Computed values

r2SCAN+rVV10 predicts that La9C48O8 (P-3m1) has a magnetization M of 0.00 μ_B/atom. HSE gives AgGePH3I2Br (Cc) a magnetization M of 0.00 μ_B/atom. r²SCAN gives LaY2ScNi4 (Pmm2) a magnetization M of 0.00 μ_B/atom. r²SCAN predicts that Mg21Ta10N30 (Cm) has a magnetization M of 0.00 μ_B/atom. r²SCAN gives Al2Si2O7 (Pnma) a magnetization M of 0.00 μ_B/atom. GGA-PBEsol gives BeZrF6 (Pnma) a magnetization M of 0.00 μ_B/atom. r²SCAN gives CsNi2Cu2As2 (R-3m) a magnetization M of 0.00 μ_B/atom. r²SCAN gives TaIr4Ge (P2_1/m) a magnetization M of 0.00 μ_B/atom. vdW-DF-cx predicts that LiSmSi (P-62m) (remark: 4f moments left out) has a magnetization M of 0.00 μ_B/atom. r2SCAN+rVV10 predicts that Ba2CeN2 (P4/nmm) has a magnetization M of 0.00 μ_B/atom. r²SCAN predicts that MgRuO2(OH)2 (P6_3/m) has a magnetization M of 0.00 μ_B/atom. r²SCAN gives HgW2Se2S2 (P-3m1) a magnetization M of 0.00 μ_B/atom. r²SCAN predicts that Sr3Au4Al4 (I-43m) has a magnetization M of 0.00 μ_B/atom. r²SCAN predicts that TiIrPt2 (P4/mmm) has a magnetization M of 0.00 μ_B/atom. r²SCAN gives AlIr2O6 (P21/c) a magnetization M of 0.00 μ_B/atom. r2SCAN+rVV10 gives Ba4(CN2)2N (C2/m) a magnetization M of 0.00 μ_B/atom. r2SCAN+D4 predicts that Cu2HfI6 (P-3) has a magnetization M of 0.00 μ_B/atom. r2SCAN+rVV10 gives CsZr12Ge12Sb8Te4 (I4/mmm) a magnetization M of 0.00 μ_B/atom. r2SCAN+rVV10 gives ordered Mg0.5Cd0.5S (P4_12_12) a magnetization M of 0.00 μ_B/atom. r2SCAN+rVV10 predicts that Nd2YMgO5Cl (P2_1/c) (remark: 4f moments left out) has a magnetization M of 0.00 μ_B/atom. r²SCAN predicts that Ba2WO2N2 (P21/c) has a magnetization M of 0.00 μ_B/atom. r²SCAN predicts that Ti2TaAl2C2 (R-3m) has a magnetization M of 0.00 μ_B/atom. r²SCAN gives Y3Hf2N5 (C2/m) a magnetization M of 0.00 μ_B/atom. r²SCAN predicts that LiReO4 (Cmcm) has a magnetization M of 0.00 μ_B/atom.